DFT results

[HSE06 on r2SCAN+rVV10 geometries] 1L-In2S3 (α-In2Se3 type), +4% in-plane biaxial strain, coherent polarization reversal, lattice parameters held fixed (remark: not checked against measurements; not at this method's own saddle): switching barrier = 145.78 meV per 5-atom cell